Computed values

HSE06 predicts that AlZnPTe (space group R3m) has an average volume per atom of 24.2 Å3/atom.
rVV10+SOC gives Ba2HfS2Se2 (space group I4/mmm) an average volume per atom of 29.2 Å3/atom.
PBEsol predicts that In4GeSb2Te (space group I-42m) has an average volume per atom of 33.5 Å3/atom.
rVV10 gives AlBr2I (space group P-1) (at 6 GPa) an average volume per atom of 26.8 Å3/atom.
HSE06 predicts that Y2Ir2In (space group Immm) (+3% biaxial strain in the (100) plane) has an average volume per atom of 22.0 Å3/atom.
r2SCAN-L predicts that Ga2FeSi (space group P63/mmc) has an average volume per atom of 13.6 Å3/atom.
r2SCAN predicts that CuTi2As4 (space group P-4m2) has an average volume per atom of 16.9 Å3/atom.
LDA gives Ge2SSe (space group R-3m) an average volume per atom of 19.8 Å3/atom.